Formula & Functional & Remark & Result \\
\hline
I-42d CuAlTe2(103) on I-42d AgGaSe2(103) & r²SCAN+rVV10 & - & interfacial separation energy per unit area 1.33 J/m^2; shortest cross-interface distance d$_{min}$ 2.40 Å; interfacial dipole shift -0.24 eV \\
YP(100)/CuAl(001) stack & r²SCAN+rVV10 & - & work of separation (WoS) 1.73 J/m^2; shortest film–substrate distance 2.36 Å; work function difference (YP minus CuAl) -0.46 eV \\
RuSi(110)/Li$_2$AgSb(110) stack & r²SCAN+rVV10 & - & work of separation (WoS) 1.99 J/m^2; shortest film–substrate distance 2.49 Å; interface dipole potential step ΔV 1.40 eV \\
cubic ZnS(110)/NaYS$_2$(10-14) stack & r²SCAN+rVV10 & - & work of separation (WoS) 0.74 J/m^2; shortest film–substrate distance 2.44 Å; interface dipole potential step ΔV 1.50 eV \\
LiGa(110)/Nb$_3$B$_2$(100) stack & r²SCAN+rVV10 & - & work of separation (WoS) 2.73 J/m^2; shortest film–substrate distance 2.30 Å; work function difference (LiGa minus Nb$_3$B$_2$) 0.11 eV \\
LuPd(110)/AlAsO$_4$(01-12) stack & r²SCAN+rVV10 & this method failed a lab check: work of separation & work of separation (WoS) 2.59 J/m^2 \\
hexagonal CdSe(11-20)/CaGeN$_2$(110) stack & r²SCAN+rVV10 & - & work of separation (WoS) 0.93 J/m^2; shortest film–substrate distance 2.24 Å; interface dipole potential step ΔV 1.51 eV \\
Ag(111) on CaF2(110) (fluorite structure) & r²SCAN+rVV10 & this method failed a lab check: a work of adhesion's change between two substrates & interfacial cleavage energy 0.45 J/m^2; adhesion energy W$_{ad}$ (capped at twice the metal's surface energy) 0.45 J/m^2; equilibrium contact angle 129 deg \\
C2/c Lu2SiO5(11-1) on Pnma Sr2Si(010) & r²SCAN+rVV10 & - & work of separation (WoS) 1.52 J/m^2; shortest film–substrate distance 2.46 Å; interface dipole potential step ΔV -0.85 eV \\
P63/mmc MoSe2(0001) on Immm LiC(101) & r²SCAN+rVV10 & - & work of separation (WoS) 0.27 J/m^2; shortest film–substrate distance 2.98 Å; interface dipole potential step ΔV -0.05 eV \\
Pt$_2$B(0001)/cubic ZnS(110) stack & r²SCAN+rVV10 & this method failed a lab check: work of separation & work of separation (WoS) 1.50 J/m^2 \\
HgCdO$_2$(100)/RbN$_3$(100) stack & r²SCAN+rVV10 & - & work of separation (WoS) 0.48 J/m^2; shortest film–substrate distance 2.43 Å; interface dipole potential step ΔV 0.50 eV \\
hexagonal La(0001)/PtGe$_2$(101) stack & r²SCAN+rVV10 & - & work of separation (WoS) 2.95 J/m^2; shortest film–substrate distance 2.92 Å; work function difference (La minus PtGe$_2$) -1.40 eV \\
HfS$_2$(0001)/Si$_2$N$_2$O(110) stack & r²SCAN+rVV10 & - & work of separation (WoS) 0.30 J/m^2; shortest film–substrate distance 2.50 Å; interface dipole potential step ΔV -0.95 eV \\
GeSe(100)/LiO(10-10) stack & r²SCAN+rVV10 & - & work of separation (WoS) 0.27 J/m^2; shortest film–substrate distance 2.61 Å; interface dipole potential step ΔV 0.34 eV \\
C2/m TiO(20-1) on I-42m Cu2ZnGeS4(110) & r²SCAN+rVV10 & this method failed a lab check: work of separation & work of separation (WoS) 1.99 J/m^2 \\
P-3m1 La2O3(0001) on I4/mcm AgAuF4(112) & r²SCAN+rVV10 & - & work of separation (WoS) 0.91 J/m^2; shortest film–substrate distance 2.17 Å; interface dipole potential step ΔV -1.28 eV \\
F-43m GaSb(110) on F-43m BN(110) & r²SCAN+rVV10 & - & work of separation (WoS) 0.33 J/m^2; shortest film–substrate distance 2.61 Å; interface dipole potential step ΔV -1.06 eV \\
Fm-3m LiI(110) on P-3m1 La2O3(0001) & r²SCAN+rVV10 & - & work of separation (WoS) 0.68 J/m^2; shortest film–substrate distance 1.82 Å; interface dipole potential step ΔV 0.63 eV \\
TiC(100)/Ba$_4$Ta$_2$O$_9$(0001) stack & r²SCAN+rVV10 & this method failed a lab check: work of separation & work of separation (WoS) 0.26 J/m^2 \\
Fm-3m HfO2(111) on Imma Zn2SnO4(101) [spinel (111)] & r²SCAN+rVV10 & - & work of separation (WoS) 0.90 J/m^2; shortest film–substrate distance 1.86 Å; interface dipole potential step ΔV -0.72 eV \\
Pt$_6$Si$_5$(001)/MoB$_2$(01-12) stack & r²SCAN+rVV10 & - & work of separation (WoS) 3.47 J/m^2; shortest film–substrate distance 2.11 Å; work function difference (Pt$_6$Si$_5$ minus MoB$_2$) 0.92 eV \\
Pm-3m LaAlO3(110) on Pnma CaMnO3(001) & r²SCAN+rVV10 & - & work of separation (WoS) 3.57 J/m^2; shortest film–substrate distance 1.88 Å; interface dipole potential step ΔV 0.35 eV \\
P-6m2 TaN(10-11) on Pnma GeS(100) & r²SCAN+rVV10 & this method failed a lab check: work of separation & work of separation (WoS) 2.70 J/m^2 \\
NiTe$_2$(0001)/Pd$_3$S(001) stack & r²SCAN+rVV10 & - & work of separation (WoS) 1.55 J/m^2; shortest film–substrate distance 2.53 Å; work function difference (NiTe$_2$ minus Pd$_3$S) -0.32 eV \\
MoB$_2$(10-14)/BaSi$_2$O$_5$(100) stack & r²SCAN+rVV10 & this method failed a lab check: work of separation & work of separation (WoS) 0.66 J/m^2 \\
F-43m CdSe(110) on I-42d CuAlS2(110) & r²SCAN+rVV10 & - & work of separation (WoS) 0.50 J/m^2; shortest film–substrate distance 2.50 Å; interface dipole potential step ΔV -0.50 eV \\
Tl(0001) on B-ended MgB2(10−14) (aluminium diboride structure) & r²SCAN+rVV10 & - & interfacial cleavage energy 1.14 J/m^2; adhesion energy W$_{ad}$ (capped at twice the metal's surface energy) 0.94 J/m^2; equilibrium contact angle 0 deg; equilibrium interface separation d$_{eq}$ 1.18 Å \\
fluorite-type PbF$_2$(111)–Ir(001) interface & r²SCAN+rVV10 & this method failed a lab check: a work of adhesion's change between two substrates & interfacial cleavage energy 1.03 J/m^2; adhesion energy W$_{ad}$ (capped at twice the metal's surface energy) 1.03 J/m^2; equilibrium contact angle 135 deg \\
CoSi(100)/TiIr$_3$(100) stack & r²SCAN+rVV10 & - & work of separation (WoS) 4.58 J/m^2; shortest film–substrate distance 2.27 Å; work function difference (CoSi minus TiIr$_3$) -0.48 eV \\
SrCl$_2$(110)/BaSiF$_6$(10-10) stack & r²SCAN+rVV10 & - & work of separation (WoS) 0.37 J/m^2; shortest film–substrate distance 2.61 Å; interface dipole potential step ΔV 0.80 eV \\
Ti-terminated orthorhombic perovskite-type CaTiO$_3$(010)–Fe(110) interface & r²SCAN+rVV10 & this method failed a lab check: a work of adhesion's change between two substrates & interfacial cleavage energy 1.96 J/m^2; adhesion energy W$_{ad}$ (capped at twice the metal's surface energy) 1.96 J/m^2; equilibrium contact angle 108 deg \\